{"compound": "AlLu3O6", "space_group": "R-3, no. 148", "method": "G0W0@r2SCAN (with r2SCAN's spin-orbit coupling added)", "theoretical spin-orbit-corrected G0W0 minimum direct gap [eV]": 6.79, "theoretical minimum direct gap minus fundamental gap from G0W0 with spin-orbit coupling [eV]": 0.11}
{"compound": "cubic pyrochlore Bi2O7Ti2", "method": "G0W0@r2SCAN (with r2SCAN's spin-orbit coupling added)", "theoretical spin-orbit-corrected G0W0 minimum direct gap [eV]": 3.60, "theoretical minimum direct gap minus fundamental gap from G0W0 with spin-orbit coupling [eV]": 0.00}
{"compound": "AlBaGaO4", "space_group": "C2, no. 5", "method": "G0W0@r2SCAN (with r2SCAN's spin-orbit coupling added)", "theoretical spin-orbit-corrected G0W0 minimum direct gap [eV]": 6.41, "theoretical minimum direct gap minus fundamental gap from G0W0 with spin-orbit coupling [eV]": 0.00}
{"compound": "Ba3Ga3TaSi2O14", "space_group": "P321", "method": "G0W0@r2SCAN (with r2SCAN's spin-orbit coupling added)", "theoretical spin-orbit-corrected G0W0 minimum direct gap [eV]": 6.54, "theoretical minimum direct gap minus fundamental gap from G0W0 with spin-orbit coupling [eV]": 0.10}